Simulation summary

crystal	case	theory	remark	result
Cu substituting for Si at the (103)[010] symmetric tilt grain boundary in C11b WSi2	one solute atom per 1.00 nm²	r2SCAN	not checked against measurements	energy of the solute at its most stable segregation site minus that on a substitutional site in bulk WSi₂ -0.89 eV
Cu replacing Si at the coincidence heterointerface of the tetragonal polymorph of WSi₂, (110) face, and the Ta-terminated (0001) face of WC-prototype TaN	one impurity atom per 0.71 nm², near-coincidence match of 4:9 surface cells, in-plane rotation 0.2°, misfit accommodated by straining TaN 3.1% and 2.3%	r2SCAN	not checked against measurements; an idealized interface, with no sites tried inside the TaN	energy of the solute at its most stable segregation site minus that on a substitutional site in bulk WSi₂ -0.64 eV
Ni substituting for Si at the coincidence interface of tetragonal WSi2(110) with Ti-terminated TiN(111)	substituting on the most compressed Si site, one solute atom per 0.71 nm², matched at 4:9 surface cells, rotated by 0.2°, TiN strained by 1.2% and 0.4%	r2SCAN	not checked against measurements; an idealized interface, with no sites tried inside the TiN	segregation energy relative to a substitutional site in bulk WSi₂ (negative = favorable segregation) -0.24 eV